GeSi3C3Sn in P3m1, at 6 GPa by PBEsol -> V/N 13.1 Å^3/atom